Relaxed structures from a DFT study of MoOCl4 adsorbed on Si-terminated Mo3Si(110) precovered with 5.9 CH3 per nm²

They can include metastable forms and reference structures, such as a clean host or a free molecule. Learned potentials proposed many of the starting structures, and made any amorphous part.

A slab (C8H24Mo48Si24), relaxed in rev-vdW-DF2 with the first 32 atoms held:
104
Lattice="11.9807 0 0 -3.9936 11.2955 0 0 0 27.5" pbc="T T F"
Si 5.99 0 6
Si 9.984 1.412 6
Si 1.997 2.824 6
Si 5.99 4.236 6
Si -1.997 5.648 6
Si 1.997 7.06 6
Si 5.99 8.472 6
Si -1.997 9.884 6
Mo 0.499 0.706 6.865
Mo 3.494 0.706 6.865
Mo -0.499 3.53 6.865
Mo 8.486 3.53 6.865
Mo 4.493 6.354 6.865
Mo 7.488 6.354 6.865
Mo 0.499 9.178 6.865
Mo 3.494 9.178 6.865
Mo 7.987 0.706 7.729
Mo 5.99 2.118 7.729
Mo 3.994 3.53 7.729
Mo 1.997 4.942 7.729
Mo 0 6.354 7.729
Mo -1.997 7.766 7.729
Mo 7.987 9.178 7.729
Mo 5.99 10.589 7.729
Mo 1.498 2.118 8.594
Mo 10.483 2.118 8.594
Mo 6.489 4.942 8.594
Mo 9.485 4.942 8.594
Mo 2.496 7.766 8.594
Mo 5.491 7.766 8.594
Mo -1.498 10.589 8.594
Mo 1.498 10.589 8.594
Si 11.976 0.007 9.44
Si 3.995 1.416 9.437
Si 7.995 2.821 9.44
Si 0.002 4.239 9.434
Si 3.984 5.656 9.439
Si 7.99 7.063 9.437
Si 0.011 8.466 9.439
Si 3.987 9.874 9.418
Mo 9.436 0.638 10.29
Mo 6.542 0.758 10.339
Mo 5.458 3.473 10.323
Mo 2.516 3.592 10.34
Mo -1.446 6.393 10.34
Mo -2.539 9.128 10.322
Mo 6.522 9.244 10.339
Mo 1.445 6.28 10.384
Mo 1.998 0.694 11.11
Mo 7.975 4.939 11.11
Mo 5.998 6.354 11.127
Mo 4.009 7.781 11.118
Mo 2.006 9.197 11.118
Mo -0.003 10.597 11.127
Mo 0.013 2.125 11.163
Mo 9.986 3.544 11.163
Mo 4.481 2.062 11.985
Mo 7.534 2.199 12.016
Mo 3.567 4.996 11.985
Mo 8.437 7.736 11.984
Mo -0.472 7.853 11.985
Mo 4.458 10.541 12.032
Mo 7.549 10.66 12.016
Mo 0.374 4.765 12.191
Si 9.93 1.336 12.676
Si 5.99 0.014 12.83
Si 2.048 2.817 12.83
Si 5.974 4.22 12.845
Si 9.961 5.694 12.829
Si 2.034 7.113 12.761
Si 6.004 8.475 12.83
Si -2.006 9.862 12.845
C 0.395 4.797 14.421
C 2.258 2.242 14.646
C 9.345 5.705 14.644
H 2.997 1.429 14.687
H -0.227 3.925 14.696
C 6.064 4.423 14.75
H 8.341 6.154 14.684
C 2.198 7.342 14.651
C 5.795 8.295 14.727
C 1.891 11.056 14.727
H 2.829 8.227 14.808
C -1.849 10.014 14.75
H 1.382 4.663 14.877
H -0.052 5.686 14.876
H 1.304 1.859 15.043
H 9.278 4.679 15.036
H 6.237 5.465 15.048
H 5.156 7.435 14.972
H 1.313 10.153 14.971
H 2.674 6.473 15.131
H 1.222 7.507 15.131
H 5.338 9.206 15.147
H -0.912 10.501 15.052
H 5.41 0.634 15.202
H 6.874 3.8 15.161
H 5.114 4.08 15.19
H 6.779 8.166 15.207
H -1.884 9.005 15.192
H -2.693 10.593 15.157
H 2.903 10.954 15.153
H 2.61 3.062 15.288
H -1.969 6.293 15.29
